Computed values

| Crystal | Symmetry | System | Functional | Remark | Result |
|---|---|---|---|---|---|
| atomic Si on the Al-terminated θ-CuAl2(001) surface | - | most favorable site, 1.4 Si atoms nm⁻² | BEEF-vdW on rescaled rev-vdW-DF2 geometries | the same calculation in rev-vdW-DF2 missed its lab check on pure metals | adsorption energy (Si taken from solid Si, negative if exothermic) 0.04 eV |
| tetragonal (P42/nmc) HfO2 with Y on 6.25% of the cation sites and Nb on 6.25% of the cation sites | - | stress-free, one quasi-random Hf28Y2Nb2O64 cell | DFT (LDA) | not checked against measurements | short lattice constant of the pseudocubic cell 5.011 Å; intermediate pseudo-cubic cell parameter 5.033 Å; largest of the three pseudocubic cell lengths 5.097 Å |
| gas-phase BH2(OH) fragmentation yielding BH2 and OH | - | - | CCSD(T)//ωB97X-D3(BJ) | not checked against measurements | bond dissociation energy (BDE) at 0 K 6.47 eV |
| gaseous GeCpCl3 | - | name: trichloro(cyclopentadienyl)germane | ωB97X-D3(BJ) | - | Hirshfeld charge on Ge 0.42 e; Hirshfeld partial charge on the cyclopentadienyl (Cp) ligand -0.01 e; lowest net atomic charge on Cl from Hirshfeld population analysis -0.14 e; most positive Hirshfeld charge on a single Cl atom -0.13 e |
| S + Cs system (two neutral atoms in free space) | - | Φ = V/V_C, with V_C the bare-nucleus Coulomb repulsion, lowest electronic state found | scalar-relativistic r²SCAN | not checked against measurements | φ(r = 1.2 Å) 0.00755; φ(r = 1.3 Å) 0.00551; φ(r = 1.4 Å) 0.00393; φ(r = 1.5 Å) 0.00278; φ(r = 1.6 Å) 0.00193; φ(r = 1.8 Å) 0.000825 |
| amorphous indium gallium zinc oxide with an atomic ratio of In:Ga:Zn = 2:1:1 | - | Ga atom (bonded to 5 O; 3.72 Å from the defect) at an O vacancy (charge 0; the missing O was bonded to 2 Ga and 1 Zn; nearest metals Ga at 1.4 Å, Ga at 1.5 Å, Zn at 2.1 Å, Ga at 2.8 Å and Ga at 3.7 Å) | DFT (r2SCAN) | such values missed their lab check; a learned potential made the glass; the sign means little, as η is near 1 | gallium-71 quadrupolar coupling C_Q 9.1 MHz; asymmetry parameter η of the electric field gradient tensor 0.95 |
| amorphous-phase InGaZnO4 | - | O atom (neighbours Ga at 1.83 Å (which has 4 O), Ga at 1.92 Å (4 O), In at 2.28 Å (4 O); 2.8 Å from the defect) at an O vacancy (charge 0; the missing O was bonded to 2 In and 2 Ga; nearest metals In at 1.6 Å, Ga at 2.0 Å, Ga at 2.4 Å, In at 2.6 Å and Zn at 2.9 Å) | HSE06 on r²SCAN geometries | such values missed their lab check; a learned potential made the glass | ¹⁷O C_Q 4.79 MHz; asymmetry parameter η of the electric field gradient tensor 0.58 |
| gas-phase dissociative ionization e⁻ + Ga(EtCp)Me2 → Ga(EtCp)Me + CH3⁺ + 2 e⁻ | - | - | r²SCAN-D4//ωB97X-D3(BJ) | not checked against measurements | thermochemical threshold E_th(0 K) 13.06 eV |
| the gas-phase dissociation n-C3F7OCF=CF2 → CF3CFCF2OCFCF2 + F | - | parent molecule: perfluoro(propyl vinyl ether) | PBE0-D3(BJ)//ωB97X-D3(BJ) | not checked against measurements | bond dissociation energy (BDE) at 0 K 4.79 eV |
| first intermediate in the aqueous cleavage of the Ge-O bond of Ge(OH)3-OSiH3 (a cluster model of SiGe's oxide) by acetic acid | - | 3 further explicit waters, etchant at 1 mol/L, associative path; at this point: adduct | ωB97M-V/SMD//B3LYP-D4 | - | Wiberg bond order (WBO) of the germanium–oxygen bond to the leaving group 0.70; q_IAO(central Ge) 1.73 e; partial charge on the leaving oxygen from intrinsic atomic orbital analysis -0.98 e |
| (2,4-dimethylpentadienyl)(ethylcyclopentadienyl)ruthenium adsorbed on Ru(0001), with a full layer of H in fcc hollows | - | molecularly adsorbed at 0.99 per nm² | r²SCAN+rVV10 | - | q_ads (Bader, net) 0.07 e; work function shift upon adsorption -0.98 eV |
| zinc-blende InP | F-43m | Ti on In's site, charge +1, no free-carrier scattering, 1e20 defects/cm³ | HSE06 (partly with r²SCAN force constants) + T-matrix and Boltzmann transport | the same calculation in r2SCAN missed its lab check on dopants that give free carriers; the defect's scattering is probably a little low | κ_lat(200 K) 40.6 W/(m K); κ_lat(400 K) 23.9 W/(m K); κ_lat(600 K) 17.0 W/(m K) |
| hydroxylated α-Al2O3(0001), with 5.1 terminal OH and 5.1 bridging OH per nm² | - | etch step *Al + *OH + HF(g) → *Al-F + H2O(g) (HF turning OH into H2O), 1.37 nm² cell | RPBE//r²SCAN+rVV10 | not checked against measurements | E(TS) − E(adsorbed state) 0.24 eV; relative energy of the transition state, with the separated reactants as zero -0.22 eV; reverse activation energy from the adsorbed products 0.62 eV; highest overall barrier between any state and a later state, with the desorption step counted 0.28 eV |
| gaseous MoO2S | - | name: dioxosulfidomolybdenum | ωB97M-V without VV10//ωB97X-D3(BJ) | not checked against measurements | rotationally averaged electronic polarisability in the static limit 9.69 Å3 |
| surface decomposition of CH3C(CH2)C(CH2)CH2* to CH2C(CH2)C(CH2)CH2* + H* on the Al termination of RuAl(100) | - | - | harmonic transition-state theory on RPBE//rev-vdW-DF2 | the barrier may be too low, as DFT didn't follow the whole path | log10(k_f/s⁻¹) at 200 °C 3.7; log10(k_f/s⁻¹) at 300 °C 5.3; log10(k_f/s⁻¹) at 400 °C 6.4; log₁₀(k_−1/s⁻¹), reverse step, per site with θ = 1 for each reacting adsorbate, T = 300 °C 3.2 |
| gaseous SnH3 | - | name: tin trihydride | binary-encounter-Bethe (BEB) theory on Hartree-Fock orbitals with an ωB97M-V threshold | not checked against measurements | σ_ion (total, electron impact, 10 eV) 0.311 Å²; σ_ion (total, electron impact, 12 eV) 0.653 Å²; σ_ion (total, electron impact, 15 eV) 1.75 Å²; σ_ion (total, electron impact, 20 eV) 3.26 Å²; σ_ion (total, electron impact, 30 eV) 4.98 Å²; σ_ion (total, electron impact, 50 eV) 5.75 Å² |
| gas-phase reaction TaBr5 + SiH4 → TaHBr4 + SiH3Br | - | - | PBE0-D3(BJ) | not checked against measurements | H_TS − ΣH(separated reactants) at 298 K, one step 59.9 kJ mol⁻¹; entropy of activation at 298 K and 1 bar (elementary step, from separated reactants) -138 J/(mol K) |
| YCoAl2 | Cmcm | r2SCAN structure, axes a < c < b | LAK + Boltzmann transport with a constant mean free path | the same calculation in r2SCAN missed its lab check | ordinary R_H at 295 K (H ∥ a, low-field limit, negative if electron-like) -2.54 ×10⁻¹⁰ m³/C; ordinary Hall coefficient R_0 at 295 K in a weak field parallel to b (negative for electron-like carriers) 1.49 ×10⁻¹⁰ m³/C; ordinary Hall resistivity per unit field ρ_H/B at 295 K for weak B along c (negative for electron-like conduction) -1.99 ×10⁻¹⁰ m³/C; orientation-averaged normal Hall coefficient at 295 K (low field, negative for n-type conduction) -1.01 ×10⁻¹⁰ m³/C |
| wurtzite AlN in which Zn replaces 18.8% of the cations and 6.25% of the N sites are left vacant for charge compensation | - | 0 GPa, Al39Zn9N45 quasirandom supercell, single configuration | r²SCAN+rVV10 | the same calculation in HSE06 missed its lab check | computed bandgap (counting any defect levels) 1.26 eV |
| clean W(110) surface | - | surface W atom (bonded to 10 W, and to Cl of the adsorbate; level with the adsorbate-free surface's top heavy atom; one of 7 alike) beside reacted WCl5 (split into Cl3W (on W) and 2 × Cl (on W)), surface concentration Γ = 0.88 nm⁻² | RPBE ΔSCF on r²SCAN+rVV10 geometries | its lab check passed, but had no case like this; other products may be lower | W 4f7/2 BE (vs. E_F, one-point calibration to experiment) 31.20 eV; W 4f7/2 binding energy shift relative to the substrate peak -0.19 eV |
| gas-phase dissociative ionization e⁻ + iPrOH → OiPr⁺ (rearranged) + H + 2 e⁻ | - | parent molecule: isopropanol | PBE0-D3(BJ)//ωB97X-D3(BJ) | - | thermochemical threshold E_th(0 K) 9.92 eV |
| zinc-blende GeSi | - | Au on the Ge site | DD-RSH-CAM | - | Au–Si nearest-neighbour bond length for charge -2 2.34 Å; off-centre displacement of the Au atom at charge -2 0.05 Å |
| Ir(hfac)(CO) adsorbed on Ir(211) | - | hfac: hexafluoroacetylacetonate | rev-vdW-DF2 | - | shortest Ir_ads–Ir_surf distance 2.61 Å; shortest interfacial O–Ir bond, adsorbate O to surface Ir 1.98 Å; shortest interfacial C–Ir bond, adsorbate C to surface Ir 2.14 Å; Ir-C bond length of the adsorbed species 1.88 Å; longest carbon-oxygen bond length in the adsorbate 1.38 Å; longest C–C bond in the adsorbed species 1.56 Å |
| the gas-phase dissociative electron attachment e⁻ + SiMe(NH2)3 → Si(NH2)3⁻ + CH3 | - | - | r²SCAN-D4//ωB97X-D3(BJ) | not checked against measurements | thermochemical threshold E_th(0 K) 3.12 eV |
| gaseous InOCl | - | name: chlorooxoindium | ωB97M-V//ωB97X-D3(BJ) | - | In 5s component of the MO hosting the attached electron after geometry relaxation of the anion 48 %; In 5p component of the MO hosting the attached electron after geometry relaxation of the anion 17 %; Cl 3p component of the MO hosting the attached electron after geometry relaxation of the anion 16 %; O 2p component of the MO hosting the attached electron after geometry relaxation of the anion 11 %; excess-electron orbital weight outside the occupied free-atom shells (relaxed anion) 6 %; r.m.s. radius of the attached electron's orbital in the geometry-optimised anion 2.0 Å |
| [010](503) symmetrical tilt boundary in β-tin | - | - | DFT (r2SCAN) | r2SCAN puts another bulk phase lower; may depend on the cell's size; the boundary is a wide layer | r_void,max (void center to nearest nucleus) 2.62 Å |
| Ta2Si | #140 | Si antisite on the Ta site | PBEsol + dilute-defect thermodynamics with r²SCAN vibrations | not checked against measurements | log10 of the equilibrium defect concentration per lattice site at 400 °C in the stoichiometric crystal -17.4; log10 of the equilibrium defect concentration per lattice site at 400 °C with 0.2 at.% excess Si -2.7; log10 of the equilibrium defect concentration per lattice site at 400 °C with 0.2 at.% excess Ta -37.2 |
| tetragonal (P42/nmc) Hf0.5Zr0.5O2 with Ce on 9.38% of the cation sites | - | stress-free, one quasi-random Zr15Hf14Ce3O64 cell | r²SCAN+rVV10 | this method missed its lab check | ΔE relative to the polar Pca2_1 phase 31.3 meV per formula unit |
| gas-phase dissociative electron capture by [SnCl2(thf)] producing a free Cl atom and [SnCl(thf)]⁻ in the form of a weakly bound ion–molecule complex | - | thf: tetrahydrofuran | r²SCAN-D4//ωB97X-D3(BJ) | not checked against measurements | thermochemical threshold E_th(0 K) 3.08 eV |
| slab model of the tetragonal ZrO2 (001) surface (P42/nmc, free-standing, 4 cation layers) | - | planes indexed using lattice constants 3.6, 3.6, 5.2 Å, after adsorption of 2 H2O on each face of the 26 Å² cell | r²SCAN+rVV10 | not checked against measurements; the film left that phase as it relaxed, and what it became depends on the search | mean Bader charge of the cations in cation layer 1, counted inward from the surface and averaged over the two faces 2.72 e; mean Bader charge of the cations in cation layer 2, counted inward from the surface and averaged over the two faces 2.68 e |
| low quartz (SiO2) | - | vacant Si site complexed with a vacant O site, overall spin moment 0 μB when the defect charge is +2, 1 μB when it is +1, metastable arrangement when it is +2 | HISS | a lower electronic state was found; it has rearranged away from the named sites; one charge is never the lowest (negative U); an unsure charge correction; the carrier changes its orbital on the way; one vibration describes it poorly; from an extrapolated curve; such barriers missed their lab check, and real ones can be far lower | classical barrier for hole capture at charge state +1 (configuration-coordinate diagram) 1.38 eV; Marcus barrier for hole capture in charge state +1 0.38 eV |
| reaction in which HF2⁻, accompanied by NH4⁺, splits the Si–N bond of the silicon nitride model fragment Si(OH)3-N(SiH3)2 in an aqueous medium | - | 3 additional explicit water molecules, 1 M preassociated etchant, associative pathway | PBE0-D3(BJ)/SMD//B3LYP-D4 | this method missed its lab check; ωB97M-V's Si-N barriers are far below those from measured etch rates | Gibbs free energy barrier at 25 °C (largest rise from the reactants or any preceding minimum) 73.0 kJ mol⁻¹; log10(k_Eyring/s⁻¹) per bond at 25 °C with 1 mol/L pre-associated etchant 0.0 |